Calculated properties

Mo₃Sb [No. 223], biaxially strained by +2% in the (001) plane by SCAN → electronic DOS in a window of about ±0.2 eV centered on the Fermi energy 0.670 states/eV per atom
La₃Pt₂CuIn₃ [No. 189], sheared by +3% between the [0001] and [11̄00] axes by DFT-HSE06 → electronic DOS in a window of about ±0.2 eV centered on the Fermi energy 0.472 states/eV per atom, ΔE vs. the undeformed cell 3.256 meV atom⁻¹, σ_shear 1.472 GPa
Zr2TiWSi4 [Pm], +2.25% biaxial strain in the (001) plane by rev-vdW-DF2 → electronic DOS in a window of about ±0.2 eV centered on the Fermi energy 0.594 states/eV per atom
V₂CO [No. 194], sheared by +3.6% between the [0001] and [11̄00] axes by r²SCAN+D3(BJ) → electronic DOS in a window of about ±0.2 eV centered on the Fermi energy 0.553 states/eV per atom, ΔE vs. the undeformed cell 3.980 meV atom⁻¹, σ_shear 3.875 GPa